BaMg$_{2}$IrGa [P4/mmm] by r²SCAN -> mean Bader charge (Ba) 1.07 e, mean Bader charge (Mg) 1.32 e, mean Bader charge (Ir) -3.62 e, mean Bader charge (Ga) -0.10 e
Tl$_{2}$BaI$_{4}$ [Cmmm] by HSE06 -> calculated least direct gap 2.80 eV, calculated band gap with spin-orbit coupling 2.17 eV, calculated least direct gap with spin-orbit coupling 2.36 eV
Sc$_{2}$AgAu [Fm$\bar{3}$m] by r²SCAN -> wavelength (dip in reflectance) 530 nm, reflectance (dip in reflectance) 26 %
RbRe$_{2}$O$_{4}$F$_{7}$ [P2/c] by r²SCAN+rVV10 -> nearest neighbours (Re–O) 1.68 Å, nearest neighbours (Re–F) 1.86 Å, nearest neighbours (Rb–F) 2.84 Å